Simulation summary

rev-vdW-DF2 predicts that HgCdSe2 in R3m has a formation enthalpy of -0.35 eV/atom.
HSE06 predicts that NbW$_2$RuN$_4$ in P3m1, trigonal has a calculated band-gap energy of 0.00 eV.